Simulation summary

| Formula | Space group | Case | Functional | Remark | Result |
|---|---|---|---|---|---|
| amorphous Ga2O3 | - | Ga atom (bonded to 4 O; to 5 O without the defect; 3.67 Å from the defect) at an O vacancy (charge 0; the missing O was bonded to 4 Ga; nearest metals Ga at 2.0 Å, Ga at 2.1 Å, Ga at 2.3 Å, Ga at 2.3 Å and Ga at 3.1 Å) | r2SCAN | not checked against measurements; a learned potential made the glass; with the core hole its sign may differ | ΔEB(Ga 1s, initial state) with respect to the pristine-film Ga average -0.07 eV; initial-state Ga 1s core-level shift (CLS) from the same atom's binding energy in the pristine structure 0.29 eV |
| SiH2(NH2)-H + H2O2 in water, oxidation at the Si-H bond (cluster model of hydrogen-rich nitride or polysilazane) | - | explicit solvation by 3 extra waters, 1 molar etchant, oxidation in more than one elementary step | ωB97M-V/SMD//B3LYP-D4 | this method missed its lab check; probably overstates the barrier, as another protonated group would leave first; probably too high, as this functional overestimates saddles with a long O-O bond | ΔG‡ component at 25 °C from the electronic energy in vacuum 69.9 kJ mol⁻¹; continuum solvation contribution to ΔG‡ at 25 °C 32.1 kJ mol⁻¹; contribution of the zero-point energy change to the free energy of activation at 25 °C -7.3 kJ mol⁻¹; ΔH_therm contribution to ΔG‡(25 °C) -1.5 kJ mol⁻¹; entropic contribution (−TΔS‡) to the Gibbs free energy of activation at 25 °C 4.6 kJ mol⁻¹ |
| SiO2 in the α-cristobalite phase with 4.9 F atoms per nm² on its (101) facet | - | one impact of a neutral 25 eV Ar atom, incident along the surface normal, on a trajectory passing 0.67 Å from the F atom 0.9 Å above the top and 1.21 Å from the Si atom 0.6 Å below the top, substrate at 0 K | RPBE on r2SCAN geometries | not checked against measurements; one trajectory, not a mean | energy of the relaxed post-impact slab and all outgoing species at rest, relative to the initial slab plus the isolated projectile 3.18 eV |
| N at the Σ5 CSL twist boundary on the (001) plane of fcc Rh | - | solute coverage 1.38 atoms/nm² | PBEsol | the same calculation in r2SCAN missed its lab check | energy change on moving the solute from its most stable bulk Rh site to the most stable segregation site (negative if bound) -0.96 eV |
| the reaction Ni(dmap)2* → Ni(CH3N(CH3)CH2C(CH3)O)(dmap)* + H* on Ni/Si-terminated NiSi(111) precovered with 5.2 Cl per nm² | - | 1.54 nm² cell, dmap: 1-dimethylamino-2-propoxide | RPBE//rev-vdW-DF2 | the layer rearranges into a higher form than its reference, and a lower one may exist; the search may have missed a lower arrangement of the layer; the reactant is unbound in this method, so this means little | Ea from the adsorbed reactant 1.48 eV |
| pseudomorphic Al0.25Ga0.75N on GaN(0001) | - | Ga atom (bonded to 1 H at 1.84 Å and 4 N at 1.98 to 2.04 Å; bonded to the added H; 4.2 Å into the Al0.25Ga0.75N from the interface at the Ga face (0001) of GaN) at interstitial H (charge -1; 4.8 Å into the Al0.25Ga0.75N from the interface at the Ga face (0001) of GaN) in a stack | HSE06 ΔSCF | atoms' shifts narrowly missed their lab check; one small model of the interface; the alloy is an ordered stand-in; includes this model's interface dipole | Ga 2p XPS chemical shift relative to the average binding energy inside defect-free GaN -0.58 eV |
| rutile TiO2 | P42/mnm | Ga on Ti's site next to interstitial H, charge 0, C1 symmetry | r2SCAN | the perfect host has unstable modes in r2SCAN | H–O bond length at the defect 0.976 Å; H···A distance (A = nearest acceptor faced by the defect H, here O) 2.116 Å; net integrated spin magnetization 0 Bohr magnetons |
| A-La2O3 | - | vacancy–Al defect pair (v_O–Al_La), charge 0, on the O site with 4 La at 2.37 to 2.45 Å, atom: O with 5 La at 2.38 to 2.87 Å, 3.4 Å from the defect | HSE06 ΔSCF on r2SCAN geometries | such values missed their lab check | O 1s core-level shift relative to the same site in the perfect crystal -0.32 eV; O 1s core-level binding energy shift relative to the average over O sites in the perfect crystal -0.59 eV |
| single H atom adsorbed on monolayer 1T-PtS2 | - | - | r2SCAN+rVV10 | not checked against measurements | Ead, free-atom reference (negative for exothermic adsorption) -1.521 eV |
| amorphous HfO2 with 6.7 F per nm² | - | Cl atom (bonded to Mo; one of 2 alike) of intact adsorbed MoO2Cl2, coverage 0.84 per nm² | r2SCAN on r2SCAN+rVV10 geometries | one small patch, and a learned potential made the glass; the surface is metastable, as it has a lower form; at best metastable, as a reacted form is lower; less sure, as electrons probably drifted into a level that the hole pulls down | final-state partial charge on Cl from Bader analysis, including the charge of the core hole 0.15 e; Bader electrons gained by the adsorbate upon core-hole creation (overestimates the charge transfer) 0.26 |
| monoclinic ZrO2 | P21/c | N on O's site next to Y on Zr's site, charge +3, spin 1/2, on the O site with 3 Zr at a mean 2.09 Å, about C1 symmetry, nucleus: N with 2 O at 1.34 to 1.36 Å and 2 Zr at 2.42 to 2.62 Å, part of the defect and with the most spin | PBEsol on HSE06 geometries | - | a_iso(¹⁴N) 23.2 MHz; dipolar hyperfine coupling T of ¹⁴N (A∥ = A_iso + 2T) 34.8 MHz; ¹⁴N nuclear quadrupole coupling constant 4.83 MHz; local spin population from Voronoi analysis 0.574 electrons |
| V_Si near the interface in SiO2/4H-SiC model 4, with SiO2 on both polar faces | - | within the 4H-SiC layer, 6.4 Å from its C-polar (000-1) face adjoining SiO2 at interface 2, site bonded to 4 C | TASK | one site in one model; the same calculation in HSE06 missed its lab check | -1/-2 trap level above the valence band edge of 4H-SiC 2.03 eV; -2/-3 trap level above the valence band edge of 4H-SiC 2.43 eV; -3/-4 trap level above the valence band edge of 4H-SiC 2.94 eV |
| Si(100)-(2×1):F with F–Si–Si–F dimers | - | Cl atom (bonded to Zr; one of 4 alike) of intact adsorbed ZrCl4, coverage = 0.85/nm2 | HSE06 ΔSCF on r2SCAN+rVV10 geometries | not checked against measurements; at best metastable, as a reacted form is lower | Cl 2p3/2 binding energy minus that of Cl bonded to Zr in gaseous ZrCl4 -1.13 eV |
| a-InGaZnO4 cooled at a rate of 3 × 10¹² K/s | - | Zn atom (bonded to 5 O; 3.30 Å from the defect) at interstitial H (charge -1; as a hydroxyl; nearest metals Ga at 2.4 Å, Ga at 2.4 Å, Zn at 2.6 Å, Ga at 3.2 Å and Ga at 3.3 Å) | r2SCAN | not checked against measurements; a learned potential made the glass; it may ionize in a larger cell; metals trap two of the electrons, and in HSE06 such forms are almost never as stable as charge +1; without the cell's charged background, about 0.2 eV higher per unit of positive charge; with the core hole its sign may differ | ΔEB(Zn 1s, initial state) with respect to the pristine-film Zn average 0.07 eV; initial-state Zn 1s core-level shift (CLS) from the same atom's binding energy in the pristine structure 0.19 eV |
| amorphous mixed oxide of indium, gallium and zinc in the atomic proportions 3:1:1 | - | In atom (bonded to 5 O; 3.52 Å from the defect) at an O vacancy (charge 0; the missing O was bonded to 2 In and 1 Ga; nearest metals In at 1.6 Å, Ga at 1.7 Å, In at 2.2 Å, In at 3.1 Å and Zn at 3.5 Å) | LAK on r2SCAN geometries | such values missed their lab check, which had only other elements; a learned potential made the glass | ¹¹⁵In quadrupolar coupling constant C_Q -229 MHz |
| substitutional Ag on the W site in amorphous W2N | - | averaged over sites | RPBE on r2SCAN geometries | not checked against measurements; a learned potential made the glass; only 1 site gave a value; sites were chosen for an easy hop of the host's atom | vacancy-hop activation energy relative to W self-diffusion (migration barrier difference minus binding energy) -1.43 eV |
| gaseous Ga2(tBu)4(CH5N2)2 in the saturated vapor over solid Ga2(tBu)4(CH5N2)2 (CH5N2 has SMILES C[N-]N) | - | molecular crystal (hypothetical), prototype: Al analogue, space group: P21/c, f.u. per primitive cell: 2, disorder: approximated by an ordered model | r2SCAN+rVV10//rev-vdW-DF2 | the same calculation in rev-vdW-DF2 missed its lab check on differences between like compounds; melting and decomposition are ignored | vapour-phase mole fraction at the temperature where the vapour pressure reaches 1 Torr 1 |
| the reaction CpH* → (Cp)* + H* on Al/Cu-terminated θ-CuAl2(101) | - | - | harmonic transition-state theory on optB88-vdW//rev-vdW-DF2 | the same calculation in rev-vdW-DF2 missed its lab check on barriers | lg(k_fwd/s⁻¹) at 200 °C 9.9; lg(k_fwd/s⁻¹) at 300 °C 10.7; lg(k_fwd/s⁻¹) at 400 °C 11.3; log10 of the site-normalized backward rate constant in s⁻¹ at unit coverages, 300 °C 5.3; log₁₀ of the surface reaction probability per collision from the gas phase at 300 °C -1.6 |
| C-type Y2O3 | - | F–F defect pair (F_O–F_O), charge -1, spin 1/2, about C1 symmetry, nucleus: Y with 6 O at 2.24 to 2.37 Å, 3.74 Å from the atom with the most spin | HSE06 | - | local spin population from Voronoi analysis 0.120 electrons; Ns↑ − Ns↓ in the atom's PAW sphere 0.004 electrons; p contribution to the site's PAW-sphere spin magnetisation 0.019 electrons; d-projected spin magnetization within the atom's PAW sphere 0.057 electrons; f-orbital spin population in the atom's PAW sphere 0.004 electrons |
| bilayer of GaSe-type GaInS2 (S-Ga-In-S from the bottom) on HfSe2 in AbC AccA stacking | - | anion positions in capital letters, lowest plane first, strained to remove the lattice mismatch | HSE06 on r2SCAN+rVV10 geometries | not checked against measurements | calculated band-gap energy 1.20 eV |
| gaseous NHF | - | name: fluorohydridonitrogen | G0W0@ωB97X-D3(BJ)//ωB97X-D3(BJ) | not checked against measurements | binding energy of the occupied level numbered 1 from the HOMO, degenerate sets counted once 12.2 eV; binding energy of the occupied level numbered 2 from the HOMO, degenerate sets counted once 12.7 eV; binding energy of the occupied level numbered 3 from the HOMO, degenerate sets counted once 13.3 eV; binding energy of the occupied level numbered 4 from the HOMO, degenerate sets counted once 16.6 eV; binding energy of the occupied level numbered 5 from the HOMO, degenerate sets counted once 17.1 eV; binding energy of the occupied level numbered 6 from the HOMO, degenerate sets counted once 17.5 eV |
| O vacancy near the interface of SiO2 on Si0.75Ge0.25(001) at the in-plane lattice constant of Si | - | 5.7 Å into the amorphous SiO2 from interface 1, total charge 0, reaction: Si-Si + HCl → Si-Cl + H-Si | r2SCAN+rVV10 | one path at one site in one model; an end point may not be fully relaxed; may include a change elsewhere in the stack; more than one step, with one saddle converged; not checked against measurements | backward barrier 2.64 eV |
| elementary step Mo(CH2CHCH2)4* → Mo(CH2CHCH2)3(CH2CHCH)* + H* on H-covered Mo(110) with 11.4 preadsorbed H atoms per nm² | - | slab area 1.75 × 10⁻¹⁴ cm² per cell | harmonic transition-state theory on RPBE//rev-vdW-DF2 | may be too fast, as any rise to the separated fragments isn't counted; the reactant is unbound in this method, so this means little | lg(k_fwd/s⁻¹) at 200 °C 8.2; lg(k_fwd/s⁻¹) at 300 °C 8.9; lg(k_fwd/s⁻¹) at 400 °C 9.4 |
| the gas-phase protolysis SiCl4 + (CH3)2NNH2 → SiCl3NHN(CH3)2 + HCl | - | - | PW6B95-D3(BJ)//ωB97X-D3(BJ) | the same calculation in ωB97M-V missed its lab check on activation energies | enthalpic barrier at 298 K from infinitely separated reactants along the singlet reaction path 68.9 kJ mol⁻¹ |
| zincblende BN | - | H–C defect pair (H_i–C_B), charge -1, spin 1/2, about Cs symmetry, nucleus: B with 4 N at 1.53 to 1.57 Å, 2.21 Å from the atom with the most spin, mean of 2 alike | DD-PBE0 on HSE06 geometries | this charge is never the stable one | a_iso(¹¹B) 6.13 MHz; A_dip(¹¹B) (A∥ = A_iso + 2A_dip) 1.29 MHz; CQ(¹¹B) -0.23 MHz; local spin population from Voronoi analysis 0.012 electrons |
| gaseous Ru(NH2)(hfac)(CO)2⁻ | - | doublet, anion of: amidodicarbonyl(hexafluoroacetylacetonato)ruthenium | ωB97X-D3(BJ) | - | O–Ru–O angle 82 degrees |
| ZrSiO4 | I41/amd | vacancy of O next to interstitial H, charge -1, atom: Si with 3 O at 1.68 to 1.70 Å, 1.4 Å from the defect | HSE06 ΔSCF on r2SCAN geometries | such values missed their lab check; the frozen core may make Si's shifts 10 to 20% too large | Si 2p core-level shift (CLS) referenced to the ideal bulk crystal -1.74 eV |
| AbC–BaaB-stacked antiparallel van der Waals heterobilayer of GaSe-type AlS on PtS2 | - | anion positions in capital letters, lowest plane first, strained to remove the lattice mismatch | rev-vdW-DF2 | not checked against measurements | E_VBM − E_vac (top side) -6.096 eV; EC − E_vac,top -4.627 eV |
| a-In-Zn-O (cation ratio In:Zn = 1:2) | - | O atom (neighbours Zn at 1.95 Å (which has 4 O), In at 2.08 Å (4 O), In at 2.19 Å (5 O), Zn at 2.29 Å (5 O); 2.65 Å from the defect) at an O vacancy holding one H (charge -1; as H on metal; the missing O was bonded to 3 In and 2 Zn; nearest metals In at 1.8 Å, Zn at 2.1 Å, In at 2.3 Å, In at 2.8 Å and Zn at 2.9 Å) | LAK on r2SCAN geometries | such values missed their lab check; a learned potential made the glass; it may ionize in a larger cell; metals trap two of the electrons, and in HSE06 such forms are almost never as stable as charge +1 | ¹⁷O quadrupole coupling constant (C_Q) 4.42 MHz; quadrupole asymmetry parameter η 0.15 |
| reaction HfCpNCl2* + H* → HfCpNCl* + HCl* on Hf/N-terminated HfN(100) | - | - | rev-vdW-DF2 | this method missed its lab check; freeing the products takes more than this barrier; only an estimate, as no saddle converged; a reactant or product has no intact minimum | E_act vs. separately adsorbed reactants 1.98 eV |
| solid Cr(C8H13O3)3 (C8H13O3 has SMILES CC([O-])=CC(=O)OC(C)(C)C) | - | hypothetical molecular crystal isostructural with its iron counterpart, space group P21/c, 4 formula units per primitive cell | rev-vdW-DF2 | - | D_calc 1.339 g/cm3; unit cell dimension along the unique axis 15.957 Å |
| amorphous mixed oxide of indium, gallium and zinc in the atomic proportions 4:1:1 | - | In atom (bonded to 5 O; 3.20 Å from the defect) at an O vacancy (charge +2; the missing O was bonded to 2 In and 1 Zn; nearest metals Zn at 1.9 Å, In at 1.9 Å, In at 2.3 Å, In at 3.1 Å and In at 3.2 Å) | LAK on r2SCAN geometries | such values missed their lab check, which had only other elements; a learned potential made the glass | ¹¹⁵In quadrupolar coupling constant C_Q -225 MHz |